First-principles data

HSE predicts that a $\mathrm{B_{Zr}}$ center in polar orthorhombic zirconia has a shortest B–O bond length, q = -1 of 1.37 Å and an off-centre displacement of the B atom at charge -1 of 1.27 Å.
RPBE//r²SCAN+rVV10 predicts that the removal of one surface atom as Pd(g) on H/Pd(111) with 7.6 H atoms nm⁻² adsorbed on the originally clean surface (0.79 nm² cell) (remark: not checked against measurements; an upper bound; its electronic state is in doubt; r2SCAN+rVV10's magnetism here may be an artefact) has a minimum removal energy over the sites sampled, any ligands coming from the surface of 3.85 eV.
RPBE//rev-vdW-DF2 gives SiCl$_2$_ads → SiCl_ads + Cl_ads on silicon-terminated tetragonal WSi$_2$(112) an activation energy from the adsorbed reactant of 0.32 eV and a transition-state energy relative to the gas-phase reactant of -1.15 eV.
r²SCAN+rVV10 gives the etch step (*Si)GeF3 + F2(g) → *SiF + GeF4(g) (F2 breaking the last Ge-Si back bond; once the site has reacted with 2 F2) on Si$_{0.5}$Ge$_{0.5}$(100)-(2×1) with one F per dimer atom (at a site where one Ge atom starts bonded to F at 1.70, F at 1.74, F at 1.75, Si at 2.38 Å, 1.22 nm² cell) (remark: one random arrangement of the alloy) a ZPE contribution to the adsorption energy of the unreacted adsorbed state of 0.02 eV and a reaction ZPE change, ΔZPE_rxn (separated products minus separated reactants) of 0.05 eV.
RPBE//rev-vdW-DF2 gives the elementary step CCC* → C2* + C* on CoSi$_2$(111) with Si termination (remark: not checked against measurements; the surface itself rearranges) a surface reaction energy ΔE, each adsorbate in its own cell of 0.58 eV.
r²SCAN-D4//ωB97X-D3(BJ) gives the gas-phase ion-pair formation e⁻ + IrCp(CO)(OH2) → Ir(CO)(OH2)⁺ + Cp⁻ + e⁻ (remark: not checked against measurements) a thermochemical onset at 0 K of 8.87 eV.
a mean-field microkinetic model on optB88-vdW//rev-vdW-DF2 (worse than guessing on published processes) predicts that thermal ALD of NiSi2 on Si-terminated NiSi2(111) from NiCp(NO), then SiH2I2 (doses: 10 Pa for 2 s then 100 Pa for 10 s, with 5 s purges) (remark: this model missed its lab check; growth from the precursor alone may be false; the model has no sink for the precursor's carbon, so any that stays limits growth; some by-products' volatility is assumed; saturation is unsure, as dense layers rebuild the surface; no growth of NiSi2, with solid Si3N4 favoured; that may be false, as this functional puts deposition too far uphill; not yet steady) has a net Ni GPC at 200 °C of 0.00 atoms/nm² and a net Si GPC at 200 °C of 0.0055 atoms/nm².
r²SCAN+rVV10 gives the etch step (*Si)3SiF + H2O(g) + H2O(g) → (*Si)3Si(OH) + HF(g) + H2O(g) (H2O replacing F, with a second H2O as the proton's relay) on Si(111) with one F bonded to every outermost Si atom (1.15 nm² cell) a minimum possible magnitude of the TS imaginary frequency of 178 cm⁻¹.